DFT results

Task: estimate the ωB97M-V/SMD//B3LYP-D4 with no outer waters result for [Sc(H2PO4)(H2O)5]²⁺ dissolved in water (octahedral, singlet, ligand bound by 1 phosphoryl O, protonated at phosphoryl O ×2; ligand, in any protonation state: phosphate).
Answer: Wiberg bond order from Sc to the ligand's phosphoryl O 0.61, lowest Wiberg bond order from Sc to water 0.36 and highest Wiberg bond order from Sc to water 0.39